r2SCAN meta-GGA predicts that an In atom (bonded to 4 O and 1 H; to 5 O without the defect; 2.28 Å from the defect) at an O vacancy holding one H (charge +1; as H on metal; the missing O was bonded to 2 In and 2 Zn; nearest metals Zn at 2.0 Å, In at 2.2 Å, Zn at 2.2 Å, In at 2.3 Å and Ga at 3.7 Å) in amorphous indium gallium zinc oxide with an atomic ratio of In:Ga:Zn = 5:1:6 (remark: such values missed their lab check, which had only other elements; a learned potential made the glass) has a quadrupole coupling C_Q of ¹¹⁵In of 242 MHz and a field-gradient asymmetry η of 0.29.
r2SCAN with semicore states gives an In atom (bonded to 6 O at 2.10 to 2.22 Å) in amorphous In-Zn oxide (In:Zn = 2:1) (defect-free, quenched sample 1) (remark: such values missed their lab check, which had only other elements; a learned potential made the glass) a quadrupole coupling C_Q of ¹¹⁵In of -115 MHz.
r2SCAN meta-GGA predicts that an In atom (bonded to 4 O and 1 H; to 5 O without the defect; 1.84 Å from the defect) at an O vacancy holding two H (charge 0; as two H on metals; the missing O was bonded to 2 In, 1 Ga and 1 Zn; nearest metals In at 2.1 Å, Zn at 2.2 Å, Ga at 2.3 Å, In at 2.6 Å and Zn at 3.0 Å) in amorphous InGaZnO4 (remark: such values missed their lab check, which had only other elements; a learned potential made the glass) has a quadrupole coupling C_Q of ¹¹⁵In of -255 MHz and a field-gradient asymmetry η of 0.50.
HSE06 on r2SCAN geometries predicts that an In atom (bonded to 6 O; 3.81 Å from the defect) at interstitial H (charge -1; as a hydroxyl; nearest metals Zn at 2.4 Å, Zn at 2.5 Å, In at 2.5 Å, In at 2.6 Å and In at 2.7 Å) in a-InZnO (In:Zn = 1:1) (remark: such values missed their lab check, which had only other elements; a learned potential made the glass; it may ionize in a larger cell; metals trap two of the electrons, and in HSE06 such forms are almost never as stable as charge +1; includes a lasting rearrangement of the glass) has a quadrupole coupling C_Q of ¹¹⁵In of 239 MHz.
HSE06 on r2SCAN geometries predicts that an In atom (bonded to 6 O at 2.11 to 2.18 Å) in a-InGaO (In:Ga = 2:1) (sample 2, generated by quenching, no defect introduced) (remark: such values missed their lab check, which had only other elements; a learned potential made the glass) has a quadrupole coupling C_Q of ¹¹⁵In of 122 MHz.
LAK on r2SCAN geometries gives an In atom (bonded to 6 O at 2.12 to 2.23 Å) in a-InZnO (In:Zn = 1:2) (sample 2, generated by quenching, no defect introduced) (remark: such values missed their lab check, which had only other elements; a learned potential made the glass; the sign means little, as η is near 1) a quadrupole coupling C_Q of ¹¹⁵In of 118 MHz.
HSE06 on r2SCAN geometries predicts that an In atom (bonded to 5 O at 2.03 to 2.49 Å) in amorphous In-Ga-Zn oxide (In:Ga:Zn = 3:1:2) (defect-free, quenched sample 3) (remark: such values missed their lab check, which had only other elements; a learned potential made the glass) has a quadrupole coupling C_Q of ¹¹⁵In of 220 MHz.
HSE06 on r2SCAN geometries predicts that an In atom (bonded to 5 O; 2.58 Å from the defect) at an O vacancy holding two H (charge +2; as one H on metal and a hydroxyl; the missing O was bonded to 4 In; nearest metals In at 2.0 Å, In at 2.3 Å, In at 2.4 Å, In at 2.7 Å and In at 3.6 Å) in amorphous indium gallium zinc oxide with an atomic ratio of In:Ga:Zn = 2:1:1 (remark: such values missed their lab check, which had only other elements; a learned potential made the glass) has a quadrupole coupling C_Q of ¹¹⁵In of 79 MHz.
r2SCAN meta-GGA predicts that an In atom (bonded to 6 O; 3.84 Å from the defect) at an O vacancy holding one H (charge -1; as H on metal; the missing O was bonded to 2 In and 1 Ga; nearest metals In at 1.7 Å, In at 1.8 Å, In at 2.1 Å, In at 3.0 Å and In at 3.6 Å) in amorphous In-Ga-Zn oxide (In:Ga:Zn = 4:1:1) (remark: such values missed their lab check, which had only other elements; a learned potential made the glass; it may ionize in a larger cell; metals trap two of the electrons, and in HSE06 such forms are almost never as stable as charge +1) has a quadrupole coupling C_Q of ¹¹⁵In of -177 MHz and a field-gradient asymmetry η of 0.36.
HSE06 on r2SCAN geometries gives an In atom (bonded to 6 O; 2.32 Å from the defect) at an O vacancy (charge 0; the missing O was bonded to 2 In and 2 Ga; nearest metals In at 1.9 Å, Ga at 2.2 Å, In at 2.3 Å, Ga at 2.4 Å and In at 2.9 Å) in amorphous indium gallium zinc oxide with an atomic ratio of In:Ga:Zn = 3:2:1 (remark: such values missed their lab check, which had only other elements; a learned potential made the glass) a quadrupole coupling C_Q of ¹¹⁵In of 174 MHz.
r2SCAN meta-GGA gives an In atom (bonded to 5 O; 3.78 Å from the defect) at interstitial H (charge +1; as a hydroxyl; nearest metals Ga at 2.4 Å, In at 2.5 Å, Ga at 2.5 Å, In at 2.5 Å and In at 2.6 Å) in a-InGaO (In:Ga = 3:1) (remark: such values missed their lab check, which had only other elements; a learned potential made the glass; the structure isn't a minimum in HSE06) a quadrupole coupling C_Q of ¹¹⁵In of 186 MHz and a field-gradient asymmetry η of 0.76.
HSE06 on r2SCAN geometries gives an In atom (bonded to 6 O; 3.76 Å from the defect) at an O vacancy holding two H (charge +2; as one H on metal and a hydroxyl; the missing O was bonded to 4 In and 1 Zn; nearest metals Zn at 2.0 Å, In at 2.3 Å, In at 2.6 Å, In at 2.7 Å and In at 2.8 Å) in a-InZnO (In:Zn = 5:1) (remark: such values missed their lab check, which had only other elements; a learned potential made the glass) a quadrupole coupling C_Q of ¹¹⁵In of 221 MHz.
LAK on r2SCAN geometries gives an In atom (bonded to 6 O at 2.12 to 2.40 Å) in amorphous indium gallium zinc oxide with an atomic ratio of In:Ga:Zn = 10:1:1 (sample 4, generated by quenching, no defect introduced) (remark: such values missed their lab check, which had only other elements; a learned potential made the glass) a quadrupole coupling C_Q of ¹¹⁵In of -187 MHz.
HSE06 on r2SCAN geometries predicts that an In atom (bonded to 5 O at 2.07 to 2.23 Å) (the lower in coupling of 2 such) in a-InGaO (In:Ga = 1:1) (sample 3, generated by quenching, no defect introduced) (remark: such values missed their lab check, which had only other elements; a learned potential made the glass) has a quadrupole coupling C_Q of ¹¹⁵In of -265 MHz.
LAK on r2SCAN geometries gives an In atom (bonded to 6 O; 3.97 Å from the defect) at an O vacancy holding one H (charge +1; as H on metal; the missing O was bonded to 3 In and 1 Zn; nearest metals Zn at 1.9 Å, In at 2.2 Å, In at 2.3 Å, In at 2.7 Å and Zn at 3.6 Å) in amorphous indium gallium zinc oxide with an atomic ratio of In:Ga:Zn = 1:1:2 (remark: such values missed their lab check, which had only other elements; a learned potential made the glass; includes a lasting rearrangement of the glass) a quadrupole coupling C_Q of ¹¹⁵In of -136 MHz.
r2SCAN meta-GGA predicts that an In atom (with a share of the trapped electrons; neighbours O at 2.14, 2.20, 2.20, 2.23 and 2.31 Å; nearest metal Zn at 3.02 Å; 4.45 Å from the defect) at interstitial H (charge -1; as a hydroxyl; nearest metals Zn at 2.3 Å, Zn at 2.4 Å, In at 2.7 Å, Zn at 2.7 Å and Zn at 2.8 Å) in a-InZnO (In:Zn = 1:3) (remark: such values missed their lab check, which had only other elements; a learned potential made the glass; it may ionize in a larger cell; metals trap two of the electrons, and in HSE06 such forms are almost never as stable as charge +1) has a quadrupole coupling C_Q of ¹¹⁵In of -144 MHz and a field-gradient asymmetry η of 0.34.
HSE06 on r2SCAN geometries predicts that an In atom (bonded to 5 O; to 6 O without the defect; 2.55 Å from the defect) at an O vacancy holding one H (charge +1; as H on metal; the missing O was bonded to 1 In, 1 Ga and 1 Zn; nearest metals Ga at 1.9 Å, Zn at 2.3 Å, In at 2.6 Å, Zn at 3.0 Å and In at 3.5 Å) in amorphous In-Ga-Zn oxide (In:Ga:Zn = 4:2:3) (remark: such values missed their lab check, which had only other elements; a learned potential made the glass; the sign means little, as η is near 1) has a quadrupole coupling C_Q of ¹¹⁵In of -183 MHz.
HSE06 on r2SCAN geometries predicts that an In atom (bonded to 5 O; to 6 O without the defect; 2.52 Å from the defect) at an O vacancy holding one H (charge +1; as H on metal; the missing O was bonded to 4 In; nearest metals In at 1.9 Å, In at 2.2 Å, In at 2.3 Å, In at 2.5 Å and In at 3.7 Å) in amorphous In2O3 (a-In2O3) (remark: such values missed their lab check, which had only other elements; a learned potential made the glass) has a quadrupole coupling C_Q of ¹¹⁵In of -296 MHz.
r2SCAN meta-GGA predicts that an In atom (bonded to 5 O; 3.35 Å from the defect) at an O vacancy holding one H (charge -1; as H on metal; the missing O was bonded to 3 In and 1 Zn; nearest metals In at 1.7 Å, Zn at 2.1 Å, In at 2.5 Å, In at 2.6 Å and In at 3.4 Å) in amorphous indium gallium zinc oxide with an atomic ratio of In:Ga:Zn = 5:1:3 (remark: such values missed their lab check, which had only other elements; a learned potential made the glass; it may ionize in a larger cell; metals trap two of the electrons, and in HSE06 such forms are almost never as stable as charge +1) has a quadrupole coupling C_Q of ¹¹⁵In of -129 MHz and a field-gradient asymmetry η of 0.67.
LAK on r2SCAN geometries gives an In atom (neighbours O at 2.13, 2.14, 2.17, 2.19, 2.29 and 2.37 Å; nearest metal In at 3.32 Å; 3.05 Å from the defect) at interstitial H (charge +1; as a hydroxyl; nearest metals Zn at 2.5 Å, In at 2.7 Å, Zn at 2.7 Å, In at 2.8 Å and Zn at 2.8 Å) in amorphous In-Ga-Zn oxide (In:Ga:Zn = 3:1:1) (remark: such values missed their lab check, which had only other elements; a learned potential made the glass) a quadrupole coupling C_Q of ¹¹⁵In of 161 MHz and a field-gradient asymmetry η of 0.78.
r2SCAN meta-GGA gives an In atom (bonded to 6 O at 2.05 to 2.26 Å) in amorphous In-Ga-Zn oxide (In:Ga:Zn = 1:2:1) (defect-free, quenched sample 1) (remark: such values missed their lab check, which had only other elements; a learned potential made the glass) a quadrupole coupling C_Q of ¹¹⁵In of -206 MHz and a field-gradient asymmetry η of 0.64.
r2SCAN meta-GGA gives an In atom (bonded to 6 O; 3.40 Å from the defect) at interstitial H (charge +1; as a hydroxyl; nearest metals Zn at 2.5 Å, Zn at 2.6 Å, In at 2.8 Å, Zn at 2.9 Å and Zn at 3.0 Å) in amorphous indium gallium zinc oxide with an atomic ratio of In:Ga:Zn = 2:1:2 (remark: such values missed their lab check, which had only other elements; a learned potential made the glass) a quadrupole coupling C_Q of ¹¹⁵In of -161 MHz and a field-gradient asymmetry η of 0.76.